{"compound": "hexagonal Mn2Si", "space_group": "P63/mmc", "method": "DFT (r2SCAN)", "maximum on-site magnetic moment [Bohr magnetons]": 3.23, "saturation magnetization [T]": 1.86, "magnitude of the spin polarization at the Fermi level [%]": 34, "energy gain of the FM state over the most stable alternative spin configuration [meV per magnetic atom]": 36}
{"compound": "cubic VCo", "space_group": "Pm-3m", "method": "DFT (r2SCAN)", "maximum on-site magnetic moment [Bohr magnetons]": 1.56, "saturation magnetization [T]": 0.95, "magnitude of the spin polarization at the Fermi level [%]": 63, "energy gain of the FM state over the most stable alternative spin configuration [meV per magnetic atom]": 77}
{"compound": "monoclinic Sr2BiIrO6", "space_group": "C2/m", "method": "DFT (r2SCAN)", "maximum on-site magnetic moment [Bohr magnetons]": 0.79, "saturation magnetization [T]": 0.00, "magnitude of the spin polarization at the Fermi level [%]": 0.00, "energy gain of the FM state over the most stable alternative spin configuration [meV per magnetic atom]": -37}
{"compound": "cubic iridium monosilicide (IrSi)", "space_group": "Pm-3m", "method": "DFT (r2SCAN)", "maximum on-site magnetic moment [Bohr magnetons]": 0.56, "saturation magnetization [T]": 0.28, "magnitude of the spin polarization at the Fermi level [%]": 15, "energy gain of the FM state over the most stable alternative spin configuration [meV per magnetic atom]": 32}
{"compound": "V3Co20B6", "space_group": "Fm-3m", "method": "DFT (r2SCAN)", "maximum on-site magnetic moment [Bohr magnetons]": 1.47, "saturation magnetization [T]": 0.90, "magnitude of the spin polarization at the Fermi level [%]": 50}
{"compound": "NaMo2(P2O7)2", "space_group": "P1", "method": "r²SCAN+U", "remark": "the magnetic order is undecided", "maximum on-site magnetic moment [Bohr magnetons]": 1.75, "saturation magnetization [T]": 0.21, "energy gain of the FM state over the most stable alternative spin configuration [meV per magnetic atom]": 0.0}
{"compound": "YMoO3", "space_group": "Pnma", "method": "DFT (r2SCAN)", "maximum on-site magnetic moment [Bohr magnetons]": 1.50, "saturation magnetization [T]": 0.00, "energy gain of the FM state over the most stable alternative spin configuration [meV per magnetic atom]": -156}
{"compound": "paramontroseite vanadium dioxide", "space_group": "Pnma", "method": "hybrid DFT (HSE06)", "maximum on-site magnetic moment [Bohr magnetons]": 0.78, "saturation magnetization [T]": 0.36, "energy gain of the FM state over the most stable alternative spin configuration [meV per magnetic atom]": 4}
{"compound": "rhombohedral Mn2FeTaO6", "space_group": "R3", "method": "hybrid DFT (HSE06)", "maximum on-site magnetic moment [Bohr magnetons]": 4.17, "saturation magnetization [T]": 0.52, "energy gain of the FM state over the most stable alternative spin configuration [meV per magnetic atom]": -108}
{"compound": "Mg3VO4", "space_group": "P2/c", "method": "r²SCAN+U", "maximum on-site magnetic moment [Bohr magnetons]": 2.20, "saturation magnetization [T]": 0.00, "energy gain of the FM state over the most stable alternative spin configuration [meV per magnetic atom]": -144}
{"compound": "LiCoCrO4", "space_group": "Imma", "method": "r²SCAN+U", "maximum on-site magnetic moment [Bohr magnetons]": 2.35, "saturation magnetization [T]": 0.00, "energy gain of the FM state over the most stable alternative spin configuration [meV per magnetic atom]": -3}
{"compound": "Fe2BeSi", "space_group": "I4/mmm", "method": "DFT (r2SCAN)", "maximum on-site magnetic moment [Bohr magnetons]": 1.55, "saturation magnetization [T]": 0.00, "magnitude of the spin polarization at the Fermi level [%]": 0.00, "energy gain of the FM state over the most stable alternative spin configuration [meV per magnetic atom]": -33}